Formula, Space group, Case, Theory, net Bader charge of manganese [e], Local magnetic moment on Mn [μ_B], Defect relaxation volume [Å³], Minimum Mn-B distance [Å], Minimum Mn-Ti distance [Å]
TiB2 (titanium diboride), P6/mmm, Mn substitutional on B (Mn_B), r²SCAN, -0.32, 2.45, 12.1, 1.92, 2.43